Formula; Symmetry; Method; Remark; Least vertical distance from the electrons' band to the next, near its edge, in HSE06 [eV]
ZnGa2O4 spinel; -; HSE06; or more; 3
Mg2CdO3; P-3m1, No. 164; HSE06; or more; 3
BaPb(BO3)2; R-3, No. 148; HSE06; or more; 3